First-principles data

With r2SCAN+rVV10, we obtain for initially bare ZrN(100), after adsorbing 14.3 O per nm² (0.84 nm² cell) (remark: a rebuilt layer, which a real surface needn't reach; from a provisional projection; the slab may be too thin) a mean O-Zr ICOHP for added O bonded to 3 Zr of -4.46 eV and a mean oxygen–zirconium bond order (ICOBI) for added oxygen bound to 3 Zr of 0.59.